First-principles data

With HISS, we obtain for an O vacancy with added F near the interface of amorphous HfO2 on amorphous Al2O3 (1.9 Å into the amorphous Al2O3 from interface 1) (remark: one site in one model; shallow levels aren't counted) a charge state stable throughout the band gap of amorphous HfO₂ of 1 e.